compound & case & method & remark & result \\
\hline
amorphous Al$_2$O$_3$ with 7.2 OH groups/nm² & surface O atom (bonded to H and Al, and to Si of the adsorbate; level with the adsorbate-free surface's top heavy atom) beside intact adsorbed Si(nPr)Cl3, at a coverage of 0.90/nm² & PBEsol ΔSCF on r2SCAN+rVV10 geometries & its lab check passed, but had no case like this; one small patch, and a learned potential made the glass; the surface is metastable, as it has a lower form; at best metastable, as a reacted form is lower; a bond of the surface opens & E$_B$(O 1s) (adsorbate-free surface E$_{vac}$ = 0, calibrated to one experimental line) 538.71 eV; ΔBE(O 1s) vs. the substrate peak 2.66 eV \\
amorphous HfO2 with 6.7 OH per nm² & surface O atom (bonded to H and Hf, and to Hf of the adsorbate; accepting an H bond from O; 1.7 Å below the adsorbate-free surface's top heavy atom) beside the adsorbed product of the step O-H* + Hf(NMe2)4 → O-Hf(NMe2)3* + HNMe2, coverage 0.84 per nm² & PBEsol ΔSCF on r2SCAN+rVV10 geometries & its lab check passed, but had no case like this; one small patch, and a learned potential made the glass; the product may have lower forms & E$_B$(O 1s) (adsorbate-free surface E$_{vac}$ = 0, calibrated to one experimental line) 536.26 eV; ΔBE(O 1s) vs. the substrate peak 1.75 eV \\
silanol-terminated SiO$_2$ (α-cristobalite, (101) face) with 4.9 single ≡Si–OH sites per nm² & surface O atom (bonded to Si, and to Mg of the adsorbate; 0.4 Å below the adsorbate-free surface's top heavy atom) beside the adsorbed product of the step Mg-O-H* + HfCl4 → Mg-O-HfCl3* + HCl (earlier: MgCp2 binds at O-H and loses Cp as CpH, then H2O replaces the grafted group's Cp with OH, releasing CpH), at a coverage of 0.61/nm² & r2SCAN ΔSCF on r2SCAN+rVV10 geometries & its lab check passed, but had no case like this; the product may have lower forms & E$_B$(O 1s) (adsorbate-free surface E$_{vac}$ = 0, calibrated to one experimental line) 535.81 eV; ΔBE(O 1s) vs. the substrate peak -2.16 eV; initial-state part of BE(O 1s) − BE(substrate O 1s) -2.01 eV; core-hole screening contribution to the O 1s BE shift relative to the substrate signal -0.15 eV \\